Computed values

1. SiC [P63mc], interstitial O at the C core of the basal 90° Shockley partial, 4H polytype, Burgers vector 1/3⟨1-100⟩, line along ⟨11-20⟩, glide plane (0001), core structure: glide set, with the double-period reconstruction, one defect per 12.3 Å of line: r2SCAN (remark: this method missed its lab check in Si; the core shifts or is rebuilt, so it depends on the defects' spacing) binding energy to the dislocation (positive = attractive) for a mid-gap Fermi level, charge state +1 at the core and 0 in the bulk 4.50 eV, defect–dislocation interaction energy at defect charge q = -2, with attraction counted as positive 3.08 eV